First-principles data

a Cr (110)/Na$_{2}$O (111) stack was studied in r2SCAN+rVV10 (remark: this method failed a lab check: a work of adhesion's change between two substrates), where its work of separation (WoS) equals 0.54 J/m², its work of adhesion (capped at twice the metal surface energy) equals 0.54 J/m² and its θ$_{c}$ equals 146 degrees.

Within r2SCAN+rVV10, cubic SrF$_{2}$ (111)/hexagonal WC (10-10) (remark: an idealized interface; this method failed its lab check) is found to have an inverse interface capacitance 1/C$_{i}$ (ions frozen) of 2.5 m²/F and an added EOT (electronic response only) of 0.9 Å.

Within r2SCAN+rVV10 with HSE06 band edges, rhombohedral Sb$_{2}$TeSe$_{2}$ (0001) grown on tetragonal SrMoO$_{4}$ (101) is found to have a valence-band edge of the film above that of the substrate of 2.05 eV and a conduction-band edge of the film above that of the substrate of -2.63 eV.

a film of amorphous B$_{0.5}$Si$_{0.5}$O$_{0.7}$N$_{0.7}$ on GaN was studied in dielectric-dependent PBE0 (remark: a learned potential made the glass), where its computed E$_{g}$,ins equals 6.720 eV.